Calculated properties

MgO4Zn3 (space group R3m), -1.5% biaxial strain parallel to (10-10) by PBE => mean atomic volume 12.2 A^3/atom